DFT results

wurtzite AlN in #186, (Si_{Al} + Li_{Al}) complex, charge 0, spin 1/2, about C1 symmetry, nucleus: Al with 4 N at 1.87 to 1.91 Å, 1.89 Å from the atom with the most spin, the lower in isotropic coupling's size of 2 such
functional: PBEsol on HSE06 geometries
remark: the isotropic part lacks core polarization
isotropic ²⁷Al hyperfine coupling a: -19.3 MHz
axial ²⁷Al hyperfine coupling b (A∥ = a + 2b): 0.64 MHz